Computed values

At the transition-state theory on HSE06-D3(BJ)//r²SCAN+rVV10 level, the reaction O-H* + Ru(C6H6)(chd) → O-Ru(C6H6)(chd·H)* (Ru(C6H6)(chd) = (benzene)(1,3-cyclohexadiene)ruthenium) at a full inhibitor layer of (dimethylamino)trimethylsilane (bound by SiMe3(NMe2) + H* → SiC3H9* + C2H7N; 2.8 per nm²), less one molecule per cell, on OH-terminated amorphous SiO2 (4.1 OH nm⁻²) (1.45 nm² supercell, gas pressure 10 Pa) (remark: not checked against measurements; an unconfirmed saddle; one patch of a glass that a learned potential made; the product can fall back, so it assumes a further step that takes 1 s; the slab has a lower form; with estimated vibrations) shows a log10 of net reaction events per site per second at 150 °C, disregarding competing reactions of -17.5, a log10 of net reaction events per site per second at 250 °C, disregarding competing reactions of -17.1 and a log10 of net reaction events per site per second at 350 °C, disregarding competing reactions of -16.8.